Simulation summary

We ran r2SCAN+rVV10 on the reaction O-H* + TiBr4 → O-TiBr3* + HBr on SiOCH, modeled as methylated amorphous SiO₂ with 2.8 Si-CH₃ and 1.4 OH per nm² (1.45 nm² supercell) (remark: this method missed its lab check on barriers; one patch of a glass that a learned potential made; the slab may have a lower form) and found that its reaction barrier from the adsorbed state is 0.54 eV and its apparent barrier (transition state vs. separated reactants) is -0.03 eV.
We ran ωB97M-V//r2SCAN+rVV10 on the reaction B2H6 → B2H5* + H* (opening one of the surface's Si-Si bonds) on Cl/Si(100)-(2×1) at one Cl per dimer atom (1.18 nm² supercell) (remark: r2SCAN+rVV10 missed its lab check on barriers) and found that its reaction barrier from the adsorbed state is 2.80 eV and its apparent barrier (transition state vs. separated reactants) is 2.59 eV.